Formula & Case & Functional & Remark & Result \\
\hline
ligand redistribution Ga(CH$_3$)$_3$(g) + SiH(CH$_3$)$_3$(g) → GaH(CH$_3$)$_2$(g) + Si(CH$_3$)$_4$(g) & - & PW6B95-D3(BJ)//ωB97X-D3(BJ) & not checked against measurements & ΔH‡(298 K) relative to separated reactants on the singlet surface 111.4 kJ mol⁻¹ \\
gas-phase reaction AsH2(CF3) → AsH + CHF3 & - & PBE0-D3(BJ) & not checked against measurements; the products need a change of spin & ΔH‡_298K for a single step 247.1 kJ mol⁻¹; ΔS‡ (298 K, 1 bar), one step 6 J/(mol K) \\
SiH$_2$Cl$_2$ oxidative addition to [Ru(dmbd)(CO)$_2$] forming [Ru(SiH$_2$Cl)(dmbd)Cl(CO)$_2$] in the gas phase & dmbd: 2,3-dimethylbutadiene & PW6B95-D3(BJ)//ωB97X-D3(BJ) & the same calculation in ωB97M-V missed its lab check on activation energies; part of the path wasn't followed, so the barrier may be higher & ΔH‡(298 K) relative to separated reactants on the singlet surface -9.3 kJ mol⁻¹ \\
the gas-phase reaction BHI2 → BI + HI & - & CCSD(T)//PBE0-D3(BJ) & the same calculation in ωB97M-V missed its lab check on main-group barriers; the saddle lies below the separated products & activation enthalpy ΔH‡ at 298 K, one step 318.8 kJ mol⁻¹ \\
gas-phase reaction Cu(iPr-amd) → Cu(CH3) + CH3CH(CH3)NC(CH3)NCHCH3 & iPr-amd: N,N'-diisopropylacetamidinate & CCSD(T)//PBE0-D3(BJ) & the same calculation in ωB97M-V missed its lab check on main-group barriers; the saddle lies below the separated products & activation enthalpy ΔH‡ at 298 K, one step 82.2 kJ mol⁻¹ \\
the gas-phase reaction ZrCp2Cl2 + H2O → ZrCp2Cl(OH) + HCl & - & r2SCAN-D4//PBE0-D3(BJ) & not checked against measurements; the saddle lies below the separated products; the barrier from the reactants' complex may be much higher & one-step barrier height in enthalpy at 298 K with respect to the free reactants 17.8 kJ mol⁻¹ \\
the gas-phase reaction Si(CH3)3(N(CH3)2) + SiH(NH2)3 → SiH(CH3)3 + Si(NH2)3(N(CH3)2) & second reactant: a molecular model of a hydride on nitride; surface modeled: silicon nitride & PW6B95-D3(BJ)//ωB97X-D3(BJ) & not checked against measurements & ΔH‡(298 K) relative to separated reactants on the singlet surface 90.9 kJ mol⁻¹ \\
the gas-phase ligand exchange Ru(acac)2(CO)2 + SiH2Cl2 → Ru(acac)Cl(CO)2 + SiH2ClOC(CH3)(CHC(CH3)(O)) & acac: acetylacetonate & r2SCAN-D4//ωB97X-D3(BJ) (ωB97X-V for some structures) & not checked against measurements & ΔH‡(298 K) relative to separated reactants on the singlet surface 91.0 kJ mol⁻¹ \\